Simulation summary

Within r²SCAN+rVV10, Rb6SnBr8 (space group R-3) is found to have a calculated E_g^dir (with SOC) of 3.70 eV. monoclinic Au5 Cl1 Rb6 (space group No. 12) was studied in r2SCAN, where its calculated E_g^dir (with SOC) equals 2.72 eV. monoclinic Ac1 Cs1 O3 Pt1 (space group No. 12) was studied in r2SCAN, where its calculated E_g^dir (with SOC) equals 1.43 eV. Within r2SCAN, orthorhombic Ba3 Br2 O5 W1 (space group No. 63) is found to have a calculated E_g^dir (with SOC) of 4.07 eV. Within r2SCAN, rhombohedral Ba2 S6 Ta1 Zr1 (space group No. 166) is found to have a calculated E_g^dir (with SOC) of 0.38 eV. orthorhombic Li1 Pa1 S5 Sr2 (space group No. 36) was studied in r²SCAN+rVV10, where its calculated E_g^dir (with SOC) equals 1.42 eV. monoclinic K2 Te3 Zr1 (space group No. 14) was studied in r²SCAN+rVV10, where its calculated E_g^dir (with SOC) equals 0.39 eV. Ba2SbO2SBr (space group P21/m) was studied in r²SCAN+rVV10, where its calculated E_g^dir (with SOC) equals 3.27 eV. monoclinic Ir1 O4 Rb1 (space group No. 15) was studied in r2SCAN, where its calculated E_g^dir (with SOC) equals 0.82 eV. Na3ThI7 (space group Cm) was studied in r²SCAN+rVV10, where its calculated E_g^dir (with SOC) equals 2.78 eV. Within r²SCAN+rVV10, CsHgSbCl6 (space group P312) is found to have a calculated E_g^dir (with SOC) of 2.96 eV. Within r²SCAN+rVV10, orthorhombic Cl6 H12 N4 Pt1 Sn1 (space group No. 64) is found to have a calculated E_g^dir (with SOC) of 2.01 eV. Within r²SCAN+rVV10, tetragonal Ba4 Pb1 S5 (space group No. 79) is found to have a calculated E_g^dir (with SOC) of 2.61 eV. Experimentally, KPb2Br5 (P21/c) has a band gap of 4.12 eV (monoclinic). monoclinic KPb₂Br₅ was studied in r²SCAN+rVV10, where its calculated E_g^dir (with SOC) equals 2.89 eV. triclinic Bi1 H1 O12 P4 (space group No. 2) was studied in r2SCAN, where its calculated E_g^dir (with SOC) equals 4.68 eV. Within r²SCAN+rVV10, Ag3InHfTe4 (space group P-43m) is found to have a calculated E_g^dir (with SOC) of 1.63 eV.